Simulation summary

Calculations on the (101) surface plane of Al2Sr3O6 (space group I4/mmm) (t_film = 7.4 Å) with r²SCAN yield an electron affinity (EA) of 1.8 eV.
With HSE, we obtain for CuKS (space group Pnma) a volume of 30 Å³ per atom.
Calculations on a neutral vacant W site (site 1 of 3) in W6NbTa (space group Cmmm) (calculated in a cell of 32 atoms) with HSE yield a D(E) averaged from about 0.4 eV below to about 0.4 eV above EF of 0.418 states/eV per atom.
With r²SCAN, we obtain for AlCu2Co (space group C2/m) a net magnetization of 0.3 μB per atom.
With GGA-PBEsol, we obtain for the (010) surface plane of Rb2HOCl (space group P2_1/m) (t_film = 4.4 Å) an IP of 4.6 eV.
Calculations on a two-dimensional crystal of InSrBF6 (space group P1) (2-layer) with HSE yield a calculated lowest direct bandgap of 2.821 eV.
Calculations on Rh2ZnIn5 (space group P42/m) with r2SCAN+rVV10 yield a formation energy per atom of -0.4 eV atom⁻¹.
Calculations on Pd4V3 (space group P6/mmm) with HSE12 yield a D(E) averaged from about 0.4 eV below to about 0.4 eV above EF of 0.638 states/eV per atom.